gas-phase abstraction from MoCl4 by SiCl3 to form MoCl3 and SiCl4; ωB97X-D3(BJ); charge on Mo in the first product from Hirshfeld population analysis 0.56 e; length of the newly formed Si–Cl bond in the second product 2.02 angstrom; Mayer's bond order for the new silicon-chlorine bond in the second-listed product 1.25; Hirshfeld charge on Si in the second product 0.34 e